formula & symmetry & case & theory & remark & result & experiment \\
\hline
LaTiO3 & P3m1 & - & DFT-LDA & - & DOS within ~0.2 eV of EF 0.639 states/eV per atom; electron spin polarization in an energy window around EF 63.66 %; maximum spin magnetic moment on a single atom 0.504 μ_B & LaTiO3 (Pnma): ordered moment 0.45 μB (for Ti, 10 K, G-type antiferromagnet, powder neutron diffraction) \\
PbCd2S3 & Cmmm, No. 65 & - & DFT (PBE) & - & DOS within ~0.2 eV of EF 0.095 states/eV per atom & - \\
ZrTiGe2Si2 & C2, No. 5 & under biaxial strain of +1% in the (001) plane & r2SCAN meta-GGA & - & DOS within ~0.2 eV of EF 0.333 states/eV per atom; strain-induced change in total energy 2.522 meV per atom; mean in-plane stress σ∥ (positive = tensile) 2.522 GPa & - \\
MnBiTe3 & C2/m, No. 12 & - & r2SCAN+rVV10 & doubtful & DOS within ~0.2 eV of EF 0.188 states/eV per atom & - \\
Ag3Sb & P-6m2 & -2% biaxial strain in the (0001) plane & DFT (PBEsol) & doubtful & DOS within ~0.2 eV of EF 0.319 states/eV per atom; Fermi-surface average of vF 10.29 10⁵ m/s & - \\
SnSeTe & P3m1 & on the lattice of PtSeTe & optB88-vdW & - & DOS within ~0.2 eV of EF 0.426 states/eV per atom; Fermi-surface average of vF 8.336 10⁵ m/s & - \\
CaHg2Sb2 & I4/mmm & at 8 GPa & WC & - & DOS within ~0.2 eV of EF 0.437 states/eV per atom & - \\
ordered NiGe0.5Si0.5 & Pmc21, No. 26 & in the unit cell of Pt2GeSi & WC & - & DOS within ~0.2 eV of EF 0.410 states/eV per atom & - \\
GeC & P-6m2, No. 187 & - & rev-vdW-DF2 & - & DOS within ~0.2 eV of EF 0.390 states/eV per atom; Fermi-surface average of vF 9.704 10⁵ m/s; structural energy difference relative to the P63/mmc form 678.5 meV per atom & - \\
Zr2AgC & P63/mmc, No. 194 & - & SCAN & - & DOS within ~0.2 eV of EF 0.777 states/eV per atom & - \\
ScMn2Sb2 & P-3m1, No. 164 & under biaxial strain of +2.4% in the (0001) plane & DFT (PBE) & - & DOS within ~0.2 eV of EF 0.773 states/eV per atom; maximum spin magnetic moment on a single atom 3.437 μ_B & - \\
Ru2NbVN4 & Cm & +2.4% biaxial strain in the (001) plane & r2SCAN meta-GGA & - & DOS within ~0.2 eV of EF 0.527 states/eV per atom; strain-induced change in total energy 14.77 meV per atom; mean in-plane stress σ∥ (positive = tensile) 9.643 GPa & - \\